Computed values

Compound & Symmetry & Functional & Result \\
\hline
Ba2Cu2PtO6 & R-3m & HSE06 & calculated smallest direct band-gap energy Eg,dir 2.19 eV; calculated band-gap energy (incl. SOC) 2.10 eV \\
ScNiSn2 & Cmcm, no. 63 & r²SCAN & number of 3d electrons per scandium atom in filled states 1.9; centre of gravity of the occupied Sc 3d states with respect to the Fermi energy -2.07 eV; number of 3d electrons per nickel atom in filled states 9.0; centre of gravity of the occupied Ni 3d states with respect to the Fermi energy -2.24 eV; number of 5s electrons per tin atom in filled states 1.4; centre of gravity of the occupied Sn 5s states with respect to the Fermi energy -8.06 eV \\